{"formula": "alpha-cristobalite SiO2 (101) surface, single silanol coverage 4.9 /nm²", "case": "reaction O-H* + Co(iPr-amd)2 → O-Co(iPr-amd)* + HiPr-amd (first ligand exchange; iPr-amd = N,N'-diisopropylacetamidinato), surface cell area 1.63 nm²", "xc": "r2SCAN+rVV10", "remark": "this method missed its lab check on barriers; a spin crossing wasn't calculated; its electronic state is in doubt", "activation barrier (from the adsorbed state) [eV]": 0.24}